Crystal, Space group, Case, Method, Remark, Result
ilmenite-type ZnSiO3, "R-3, #148", "platinum dopant on a zinc site, 7.14% Pt doping", HSE06, -, computed maximum bandgap in the neighbourhood of the Fermi energy 3.276 eV; computed HOMO-LUMO gap 3.276 eV; net spin magnetic moment per cell 2 μ_B; largest local magnetic moment (spin contribution) 1.321 μ_B
SrCd2Ge2, I4/mmm, "neutral Cd-on-Ge antisite, 25-atom cell, from the pure elements", r2SCAN+SOC, -, defect formation enthalpy ΔHf -0.21 eV
Hf4S2Se5Te, "Pm, #6", "arsenic dopant on a selenium site (site 4 of 5), substitution level 1/20", rVV10, -, computed HOMO-LUMO gap 0.000 eV
GaIn5As2Sb4, "Pm, #6", "tin dopant on an antimony site (site 4 of 4), substitution level 1/8", HSE06, -, substitution energy 0.18 eV
Sr2Ba2SiGe, "P-4m2, #115", -, PBEsol, -, enthalpy of mixing ΔH_mix from the F-43m end members BaSrSi and BaSrGe 0.079 meV per atom
Mg4In5Ga, P-1, "(001) surface, 13.5 Å film", LDA, -, work function Φ 4.04 eV
MoWTa2Se8, "P1, #1", "neutral antisite molybdenum on the selenium sublattice (site 7 of 8), simulation box of 24 atoms", LDA, -, density of states N(E) averaged over approximately EF ± 0.4 eV 0.382 states/eV per atom
(11-20) Co3RhRu3 surface, "R3m, #160", 3.9 Å thick, PBEsol, -, average nearest-neighbor distance 2.384 Å; slab thickness between the outermost nuclei 2.523 Å; separation of the closest pair of atoms 2.211 Å
(001) NbNiO4 surface, "C2/m, #12", 12.2 Å thick, optPBE-vdW, doubtful: it includes the strain energy of another functional's geometry, surface energy σ 0.70 J/m^2
(110) SnZnBa2 surface, "Fm-3m, #225", 8.7 Å thick, r2SCAN, doubtful: it includes the strain energy of another functional's geometry, surface energy σ 0.50 J/m^2
Zr3O, "R-3c, #167", "niobium dopant on a zirconium site, substitution level 1/24", rev-vdW-DF2, -, density of states N(E) averaged over approximately EF ± 0.4 eV 0.643 states/eV per atom
TaSe2H, "R3m, #160", "sheet, N = 2 layers", mBEEF, -, conduction band minimum below the vacuum level 3.91 eV